Simulation summary

amorphous oxide with a metal composition of In:Ga:Zn = 3:1:1, H atom (neighbours Zn at 1.76 Å (which has 3 O), In at 1.93 Å (4 O); nearest O at 2.65 and 2.75 Å) at an O vacancy holding two H (charge +2; as one H on metal and a hydroxyl; the missing O was bonded to 1 In and 3 Zn; nearest metals In at 2.0 Å, Zn at 2.1 Å, Zn at 2.3 Å, Zn at 2.8 Å and Zn at 3.1 Å) by LAK on r²SCAN geometries (remark: such values missed their lab check, which had only other elements; a learned potential made the glass) -> ²H quadrupole coupling C_Q (eQV_zz/h) 0.062 MHz, asymmetry parameter η of the electric field gradient tensor 0.15
beta-Ga2O3, hafnium-on-gallium substitution, octahedral Ga site, charge +1, no free-carrier scattering, 1e20 defects/cm³ by r²SCAN + T-matrix and Boltzmann transport (remark: this method missed its lab check on dopants that give free carriers; the defect's scattering is probably a little low; the longest shear waves are probably too slow) -> ⟨τ_ph-def⁻¹⟩ at 1 THz (IFC perturbation only) 0.081 ns⁻¹
PtAl (P2_13, No. 198) by PBEsol on rescaled r²SCAN geometries (remark: not checked against measurements) -> bulk ballistic conductance per unit area along [1-21] at 300 K 0.207 ×10¹⁵ S/m²
surface reaction (CH3)3CNH2_ads → CH3C(CH2)(CH3)NH2_ads + H_ads on single-crystal Ir(111) by harmonic transition-state theory on rev-vdW-DF2 (remark: this method missed its lab check on barriers) -> 200 °C forward rate constant, log10(k/s⁻¹) 7.0, 300 °C forward rate constant, log10(k/s⁻¹) 8.0, 400 °C forward rate constant, log10(k/s⁻¹) 8.7, lg(k_rev/s⁻¹) at 300 °C, site-normalised, unit coverages 5.6, log₁₀ of the surface reaction probability per collision from the gas phase at 300 °C 0.0
(2×2)-O/Ru(0001) (0.25 ML, hcp hollow), surface O atom (bonded to Ru, and to 2 Si of the adsorbate; 1.0 Å above the adsorbate-free surface's top heavy atom) beside reacted trisilylamine (split into H4NSi3 (on O and Ru) and 5 × H (on Ru)), coverage 0.99 per nm² by RPBE ΔSCF on r²SCAN+rVV10 geometries (remark: its lab check passed, but had no case like this; other products may be lower) -> O 1s core-level binding energy (CLBE, Fermi-level reference, aligned to one measured peak) 531.18 eV
the reaction cyclo[C(CCH3)CHCHCHCH]* → cyclo[C(CCH3)CCHCHCH]* + H* on Al/Ni-terminated NiAl(110) by harmonic transition-state theory on r²SCAN+rVV10//rev-vdW-DF2 (remark: the same calculation in rev-vdW-DF2 missed its lab check on barriers) -> 200 °C forward rate constant, log10(k/s⁻¹) 8.5, 300 °C forward rate constant, log10(k/s⁻¹) 9.3, 400 °C forward rate constant, log10(k/s⁻¹) 9.9, lg(k_rev/s⁻¹) at 300 °C, site-normalised, unit coverages 7.5
porous organosilica glass (SiCOH) with Me/Si = 2/3 (simulation cell: Si27C18O45H54), one CO2 molecule, at one cell's lowest site, centred 2.83 Å from the nearest atom of the undisturbed glass, closest contact O to H 2.72 Å by PBE0-D3(BJ) on r²SCAN+rVV10 geometries (remark: not checked against measurements; the glass is a bond-switching model) -> E(host + dissolved gas) − E(host) − E(free gas) -0.35 eV
TiO2 in the rutile structure with Al on 2 of the Ti sites and 1 O site left vacant in 8 formula units, lowest arrangement found, (101) film at +1% biaxial strain, space group P1, the ideal rutile cell's axes, single domain at 0 K and fixed strain by LDA (remark: the same calculation in r2SCAN+rVV10 missed its lab check; undoped rutile TiO2 comes out much too soft) -> minimum principal static relative permittivity 28.7, intermediate principal static dielectric constant 30.6, ε_static (largest eigenvalue) 72.8